Computed values

Q: What does DFT-PBEsol give for ordered In0.75Al0.25N in P3m1, No. 156 (remark: doubtful: the gap is so narrow that the bands may be inverted)?
A: The hole mass (harmonic mean over directions) is 0.118 m_e.

Q: What does revPBE give for B4 Nb2 Sc1 V1 in P1, No. 1 (remark: doubtful: it includes the strain energy of another functional's geometry)?
A: The energy relative to the Amm2 order is -17.28 meV/atom.